First-principles data

compound	symmetry	theory	theoretical density [g/cm3]	⟨dNN⟩ [Å]	unit cell dimension a [Å]	⟨d⟩ from the P site to its 4 NNs [Å]
NiMgP	No. 216	PBEsol	4.434	2.402	5.548	2.402